Simulation summary

When the reaction [C6H5O]* + MoO2Cl2 → Cl* + [C6H5O]MoO2Cl* at a full inhibitor layer of phenol (bound by phenol → C6H5O* + ½ H2; 2.6 per nm²) on Mo (110), bare (supercell area of 1.54 nm²) is calculated with optB88-vdW//r2SCAN+rVV10 (remark: not checked against measurements), the reaction energy (from the separated reactants to the adsorbed products) is -0.25 eV.
When the reaction O-H* + MoCl5 → O-MoCl4* + HCl (first ligand exchange) on hydroxylated monoclinic HfO2(-111) surface with terminal and bridging OH densities of 2.3 and 2.3 nm⁻², respectively (surface supercell of 1.31 nm²) is calculated with rev-vdW-DF2//r2SCAN+rVV10 (remark: not checked against measurements), the reaction energy (from the separated reactants to the separated products, at the best site found) is -2.01 eV.
We ran optB88-vdW//rev-vdW-DF2 on the reaction Sc(C2H5)Cp2* → Sc(C2H4)Cp2* + H* on Al/Sc-terminated Al3Sc(111) (remark: this method puts whole depositions too far uphill) and found that its reaction energy (each species adsorbed separately) is -0.08 eV.
When the reaction Ru(tmm)(CO)3 → Ru(tmm)(CO)2* + CO* (Ru(tmm)(CO)3 = tricarbonyl(trimethylenemethane)ruthenium) at a full inhibitor layer of benzaldehyde (bound by benzaldehyde → C7H5O* + ½ H2; 2.5 per nm²) on bare Ru(0001) (1.57 nm² cell) is calculated with r2SCAN+rVV10 (remark: not checked against measurements; a spectator ligand has slipped on or left its metal; other bonds change too; the inhibitors move aside, over an unknown barrier), the reaction energy (from the separated reactants to the adsorbed products) is 0.31 eV.
When the reaction SiH2* → SiH* + H* (decomposition of an adsorbed fragment; the group's H moves to a surface Si atom that is bonded to its site) bridging neighbouring atoms of two dimers in one row (Si and Si) on otherwise clean Si (001)-2×1 surface with −3.0% in-plane lattice strain (surface supercell of 2.22 nm²) is calculated with RPBE//r2SCAN+rVV10 (remark: not checked against measurements; a state with two lone dangling bonds may have a lower, spin-polarized form; its electronic state is in doubt), the reaction energy is 0.09 eV.
We ran HSE06-D3(BJ)//r2SCAN+rVV10 on the reaction [C4H12NSi]* + Ru(dmbd)(CO)3 → [C4H12NSi]Ru(dmbd)(CO)2* + CO (Ru(dmbd)(CO)3 = tricarbonyl(2,3-dimethylbutadiene)ruthenium) at a full inhibitor layer of bis(dimethylamino)dimethylsilane (bound by SiMe2(NMe2)2 + H* → SiC4H12N* + C2H7N; 0.7 per nm²) on methylated a-SiO2 representing SiOCH, with surface densities of 2.8 nm⁻² for Si-CH3 and 1.4 nm⁻² for OH (supercell area of 1.45 nm²) (remark: not checked against measurements; one patch of a glass that a learned potential made; the slab may have a lower form) and found that its reaction energy (from the separated reactants to the adsorbed products) is 0.62 eV and its reaction energy (from the separated reactants to the separated products) is 0.88 eV.
When the dissociation of adsorbed SiF3I into adsorbed SiF3 and I on the Co/Si-terminated CoSi(100) surface is calculated with optB88-vdW//rev-vdW-DF2 (remark: not checked against measurements), the reaction energy (each species adsorbed separately) is -1.31 eV.
When the reaction Si-O + H2O → Si-OH + H-O of one molecule with one Si-O bond in amorphous CaMgSi2O6 (at one 1.62 Å bond picked as typical, with the attacked Si bonded to 4 O, and the leaving O to 1 Si and 2 Ca at angles of 94° and 108° to the bond) is calculated with rev-vdW-DF2 on r2SCAN+rVV10 geometries (remark: the same calculation in r2SCAN+rVV10 missed its lab check on reaction energies; a learned potential made the glass; other bonds change too; the search is unsure in glasses with a metal), the reaction energy (from the free gas and the empty glass, negative if favourable) is 0.27 eV.
When CH3NC* dissociation to CH2NC* + H* over the Ru/Si-terminated CsCl-type RuSi(110) slab is calculated with r2SCAN+rVV10//rev-vdW-DF2 (remark: not checked against measurements), the reaction energy (each species adsorbed separately) is 0.79 eV.
When the reaction CHCHCHCHC* → CCHCHCHC* + H* on Ir(111) is calculated with RPBE//rev-vdW-DF2 (remark: not checked against measurements), the reaction energy (each species adsorbed separately) is -0.25 eV.
We ran r2SCAN+rVV10//rev-vdW-DF2 on CH2CHC(O)CHCC* → CHCHC(O)CHCC* + H* on Rh(211) (remark: not checked against measurements; the slab's lower magnetic state isn't used) and found that its reaction energy (each species adsorbed separately) is 0.07 eV.
When the reaction B2H6 → B2H6* (in which its B-H bond parts) on amorphous Al2O3 with 7.2 OH per nm² (1.11 nm² cell) is calculated with optB88-vdW//r2SCAN+rVV10 (remark: not checked against measurements; one patch of a glass that a learned potential made; other bonds change too; the slab has a lower form), the reaction energy (from the separated reactants to the adsorbed products) is -1.01 eV.